Sr2GaAl7 (P-4m2) by SevenNet-0 (machine-learned potential) -> E_form -0.3 eV/atom